* Y4MgAgAl2 (R-3m): r2SCAN ⟨q_Bader⟩(Y) 1.39 e, ⟨q_Bader⟩(Mg) 0.68 e, ⟨q_Bader⟩(Ag) -1.57 e, ⟨q_Bader⟩(Al) -2.33 e
* MnGa5 (I4/mcm): r2SCAN ⟨q_Bader⟩(Mn) 0.16 e, ⟨q_Bader⟩(Ga) -0.03 e